Calculated properties

Within LAK, substitutional P on the S site in tetragonal ordered Cd₀.₅Hg₀.₅C₂N₂S₂ (I4̄) (with 12.5% phosphorus) is found to have a total spin magnetic moment of the cell of 1 μB and a max. atomic spin moment m_s of 0.378 μB.
Within LDA, a neutral Cs interstitial in CsScHgF6 (P312) (27-atom cell) (remark: doubtful) is found to have a total spin magnetic moment of the cell of 0.000 μB and a max. atomic spin moment m_s of 0.000 μB.
Within PBEsol, substitutional Cd on the Cr site in rhombohedral Na₃CrH₆ (R3̄) (1 of 7 replaced) is found to have a total spin magnetic moment of the cell of 17 μB and a max. atomic spin moment m_s of 2.185 μB.
Substitutional Cd on the Na site in cubic Rb₂NaAsF₆ (Fm3̄m) (1 of 4 replaced) was studied in PBEsol (remark: doubtful), where its total spin magnetic moment of the cell equals 0.407 μB and its max. atomic spin moment m_s equals 0.076 μB.